DFT results

r2SCAN on r2SCAN+rVV10 geometries predicts that a surface Si atom (bonded to Si and 2 Ge, and to O of the adsorbate; 0.1 Å below the adsorbate-free surface's top heavy atom) beside reacted acetic acid (turned into C2H5O2 (with H from the slab, on Si)) on H-terminated Si₀.₅Ge₀.₅(100)-(2×1) (one H per dimer atom) (adsorbate coverage of 0.82 per nm²) (remark: one random arrangement of the alloy; other products may be lower) has a net Bader charge of the silicon atom in the ground state of 1.05 e and a net Bader charge of the core-ionized silicon atom, core-hole charge included of 0.19 e.